First-principles data

| Compound | System | Theory | Remark | Defect-induced Ti 2p core-level binding-energy shift without final-state effects, for an individual atom 3.3 Å from the defect centre [eV] | Defect-induced O 1s core-level binding-energy shift without final-state effects, for an individual atom 3.4 Å from the defect centre [eV] | Defect-induced O 1s core-level binding-energy shift without final-state effects, for an individual atom 3.6 Å from the defect centre [eV] | Defect-induced Ti 2p core-level binding-energy shift without final-state effects, for an individual atom 3.6 Å from the defect centre [eV] |
|---|---|---|---|---|---|---|---|
| m-HfO2(010) with TiN(001) top and bottom electrodes | interstitial F (2.0 Å into the monoclinic HfO2(010) from the electrode's outer plane; nearest its centre are F at 0.0 Å, Hf at 2.1 Å and Ti at 2.2 Å) in a stack | PBEsol on r2SCAN geometries | atoms' shifts narrowly missed their lab check; one small model of the interface; the stack has a lower, rebuilt form; includes a wider rearrangement of the stack; atoms move off their sites | 0.05 | 0.11 | 0.71 | -0.03 |